r2SCAN meta-GGA run on PbBiVO5 [C2/m] finished: electron density of states mass = 1.3 m_e, effective density of conduction states at 300 K = 3.6e+19 per cm³, distance to the next conduction band = 0.43 eV, hole mass = 1.6 m_e, hole density of states mass = 2.2 m_e, effective density of valence states at 300 K = 8.1e+19 per cm³